DFT results

- TaFeAs2 in Pnma: r2SCAN+rVV10 ΔH_f -0.14 eV/atom